[HSE06+D3] Hf2S3Te in Pm, #6: computed direct band gap = 0.690 eV
[HSE06] Mg2PdSn2(101) surface in I41/amd, #141, 9.1 Å thick: computed band gap E_g = 0.0 eV
[optPBE-vdW] In3P2Sb in P3m1, #156, neutral P(Sb) defect (site 1 of 2), 48-atom cell, chemical potentials of the pure elements (remark: doubtful: it includes the strain energy of another functional's geometry): ΔE_f = -0.7 eV
[PBEsol] Cs2SnCl3Br in I4mm, (100) surface, 11.0 Å film: ionization potential = 4.7 eV
[r2SCAN] Rb4PtAs2 in C2/m, #12: mean atomic volume = 40 Å^3/atom
[r²SCAN+SOC] SrMgPt2Zn in I-4m2, (100) surface, 8.3 Å film (remark: doubtful: it includes the strain energy of another functional's geometry): specific surface energy = 1.1 J m-2
[PBEsol+D3(BJ)] RbTlCdSe2 in C2/m, (010) surface, 6.6 Å film (remark: doubtful: it includes the strain energy of another functional's geometry): specific surface energy = 0.5 J m-2
[r2SCAN] PtPdSi4(11-20) surface in R-3m, #166, 4.1 Å thick: mean density of states in a window of roughly ±0.2 eV centred on E_F = 0.312 states/eV per atom
[vdW-DF3-opt1] CsF2(001) surface in I4/mmm, #139, 7.1 Å thick: workfunction = 7.3 eV
[r²SCAN+SOC] FrTl2Cl3 in I4/mmm (remark: doubtful: it includes the strain energy of another functional's geometry): enthalpy of formation = -1.4 eV per atom
[mBEEF] Ba2CuO4(001) surface in I4/mmm, #139, 12.8 Å thick (remark: doubtful: it includes the strain energy of another functional's geometry): specific surface energy = 0.3 J m-2
[TM] SrMn2Sb2 in P-3m1, #164, Te(Sb) defect, substituted fraction x = 1/12 (remark: doubtful): total spin magnetic moment of the cell = 0.191 μB, highest spin magnetic moment among all atomic sites = 4.083 μB